First-principles data

r2SCAN+rVV10 predicts that the reaction HfCp(OMe)3 → C8H13HfO3* + H* (by C-H scission; HfCp(OMe)3 = (cyclopentadienyl)trimethoxohafnium) at a full inhibitor layer of aniline (bound by aniline → C6H6N* + ½ H2; 1.9 per nm²), less one molecule per cell, on bare Ru(0001) surface (1.57 nm² supercell) has a QTAIM charge of the reacting Ru atom at the transition state of 0.05 e, a QTAIM charge of the reacting C atom at the transition state of -0.26 e and a QTAIM charge of the reacting H atom at the transition state of 0.01 e.